{"compound": "intermetallic La2Ir2RuNi", "space_group": "C2/m, No. 12", "method": "PBEsol", "mixing enthalpy with respect to R-3m La2Ru3Ni and R-3m La2Ir3Ni [meV atom⁻¹]": 4.584}